Simulation summary

r2SCAN+rVV10 with HSE06 band edges predicts that Pm-3m VIr3(111) on P63/mmc MoS2(0001) (remark: this method failed a lab check: a barrier's change between two metals on one substrate) has an electron barrier of 0.533 eV and a hole barrier of 0.913 eV.
r2SCAN+rVV10 with HSE06 band edges gives F-43m AlP (100) contacted by I4/mcm W2B (001) (remark: this method failed a lab check: a barrier's change between two metals on one substrate) an electron barrier of 0.934 eV and a hole barrier of 1.33 eV.
r2SCAN+rVV10 with HSE06 band edges gives Pnma LaYO3 (110) contacted by R-3m Ti5Al2C3 (0001) (remark: this method failed a lab check: a barrier's change between two metals on one substrate) an electron barrier of 1.78 eV and a hole barrier of 4.57 eV.
r2SCAN+rVV10 with HSE06 band edges gives Pmc21 AlGaN2 (010) [wurtzite (10-10)] contacted by P-31c Ti3O (10-10) (remark: this method failed a lab check: a barrier's change between two metals on one substrate) an electron barrier of 1.18 eV and a hole barrier of 3.21 eV.